crystal	symmetry	method	energy of mixing from Mg4Hf4Cu3AgIn4 and Mg4Zr4Cu3AgIn4 in the P-43m structure [meV/atom]
orthorhombic Mg<sub>4</sub>Hf<sub>2</sub>Zr<sub>2</sub>Cu<sub>3</sub>AgIn<sub>4</sub>	Cmm2	GGA-PBEsol	-1.82